| crystal | symmetry | system | theory | remark | result |
|---|---|---|---|---|---|
| AlB2-type B₂Ta | - | - | SG4 | - | DOS within ~0.4 eV of E_F 0.310 states/eV per atom |
| AgCu | R-3m | Zn substituting for Cu, 1 in 16 | DFT-r2SCAN | - | DOS within ~0.4 eV of E_F 0.288 states/eV per atom |
| CdHg₃Te₅Zn | Cm | neutral V(Te) (site 4 of 5), 30-atom supercell, referenced to the pure elements | DFT-r2SCAN | - | E_form 2.7 eV |
| BrCoTe | C2/m | two-dimensional structure, 1L | rVV10 | - | computed minimum vertical band gap 0.731 eV |
| In₂SeTe | R3̄m | P(Se), doped with 14.3% phosphorus | OFR2 | - | DOS within ~0.4 eV of E_F 0.430 states/eV per atom |
| AgCo₅Ti₄ | P4/mmm | - | DFT-r2SCAN | - | volume 13 Å3/atom |
| Se₅SnTe₅Zr₄ | P3m1 | neutral V(Se) (site 1 of 5), 45-atom supercell, referenced to the pure elements | DFT (LDA) | doubtful: it includes the strain energy of another functional's geometry | E_form 3.3 eV |
| AgAlCu₂ | Pmmn | (100) face, 4.3 Å thick layer | EAM (force field) | - | γ_surf 1.2 J/m² |
| Ba2ThAg2Se5 | C2/m | (010) surface, 6.5 Å film | DFT-r2SCAN | - | computed energy gap 1.2 eV |
| Sc2In2S | R-3m | (11-20) surface, 5.2 Å film | DFT (LDA) | - | WF 3.8 eV |
| Cu₃PtZn₄ | Pmma | neutral Cᵢ, 32-atom supercell, referenced to the pure elements | DFT-r2SCAN | - | E_form 3.0 eV |
| scheelite-type CaMoO4 | I41/a | Ta substituting for Mo, 1 in 8 | DFT-r2SCAN | - | length of lattice vector a 5.235 Å; lattice parameter c 11.35 Å; mean distance between the dopant and its 4 nearest neighbours 1.865 Å; ΔV/V (per-atom volumes) 0.002 % |